First-principles data

tricarbonyl(1,3-cyclohexadiene)ruthenium adsorbed on TiN(111), with a full layer of NH in the places of the next N, intact molecule, surface coverage 1.08 nm^-2 by r2SCAN+rVV10 (remark: an idealized termination) => shortest nonbonded distance from adsorbate O to surface H 2.32 Å
tricarbonyl(1,3-cyclohexadiene)ruthenium adsorbed on β-Si3N4(0001) with 6.0 NH2 and 6.0 NH per nm², intact molecule, surface coverage 0.67 nm^-2 by r2SCAN+rVV10 => shortest nonbonded distance from adsorbate O to surface H 2.39 Å, largest change in Ru-C bond length on adsorption -0.010 Å
Si(OEt)4 adsorbed on α-cristobalite SiO2(101) with 4.9 Si-CH3 per nm², intact molecule, surface coverage 0.61 nm^-2 by r2SCAN+rVV10 => shortest nonbonded distance from adsorbate O to surface H 2.40 Å